Formula  Space group  System  Functional  Result
α-Al₄SiC₄  -  -  diffusion Monte Carlo on cohesion (with LDA's fixed nodes)  atomisation energy per atom calculated with diffusion QMC 5.64 eV/atom
CsY3Cu2Te6  C2/m  -  HSE  mean atomic volume 33 Å^3/atom
Zr₃Zn₁₁  #71  (121) facet  r²SCAN  workfunction 4.4 eV
Zr₄MnCu  #124  (100) facet  r²SCAN  surface energy per unit area 1.7 J/m²
MgGaF₅  #15  -  HSE  theoretical Eg (direct) 8.13 eV
HfMoO4  P2/c  (010) surface  r²SCAN  surface energy per unit area 1.5 J/m²
Sr₄V₄O₁₁  #6  -  r2SCAN+U+rVV10  heat of formation -2.9 eV/atom
C6F8  P21/c  (10-1) surface  r2SCAN+D4  surface energy per unit area 0.1 J/m²